DFT (PBEsol) gives the (001) surface of Ta13Nb2 (space group P42/mnm) a surface energy σ of 2.7 J/m2.
DFT (r2SCAN) gives Co₄PtGa₅(1 0 0) surface (space group P4/m) a surface energy σ of 1.6 J/m2.
DFT (r2SCAN) predicts that MgCoB₄(2 1 1) surface (space group Pbam) (spin polarization neglected) has a surface energy σ of 2.2 J/m2.
DFT (r2SCAN) predicts that Sn₃W₂O₉(0 0 1) surface (space group P2₁/c) has a surface energy σ of 0.3 J/m2.
DFT (r2SCAN) gives cesium selenite(011̄1) surface (space group P3̄m1) a surface energy σ of 0.2 J/m2.
r²SCAN+rVV10 predicts that the (110) surface of CsAgSe (space group P4/nmm) has a surface energy σ of 0.3 J/m2.
r²SCAN+rVV10 predicts that Tl₃AsTe₃(2 0 1) surface (space group P2₁3) has a surface energy σ of 0.3 J/m2.
DFT (r2SCAN) gives Pt2Mo-type MoNi₂(0 1 0) surface (space group Immm) (spin polarization neglected) a surface energy σ of 2.9 J/m2.
r²SCAN+rVV10 gives the (131) surface of CsYAgTe3 (space group Cmcm) a surface energy σ of 0.4 J/m2.
r²SCAN+rVV10 gives the (110) surface of MgBeO2 (space group I-42d) a surface energy σ of 1.5 J/m2.
DFT (r2SCAN) gives PtBe₄Al(112̄0) surface (space group P6̄m2) a surface energy σ of 1.7 J/m2.
DFT (r2SCAN) predicts that Zn₃Ga₄N₆(0 1 1) surface (space group Pnnm) has a surface energy σ of 1.4 J/m2.
DFT (PBEsol) predicts that HfNb₃C₄(011̄2) surface (space group P3̄m1) has a surface energy σ of 2.6 J/m2.
DFT (r2SCAN) predicts that Mn₄GeSi₃(0 0 1) surface (space group P2₁) has a surface energy σ of 1.5 J/m2.
DFT (r2SCAN) predicts that the (211) surface of Mg2ZnGa (space group I4/mcm) has a surface energy σ of 0.8 J/m2.
r²SCAN+rVV10 gives the (111) surface of ZnAlNOF6 (space group C2/m) (remark: perhaps lowered by a distortion) a surface energy σ of 0.7 J/m2.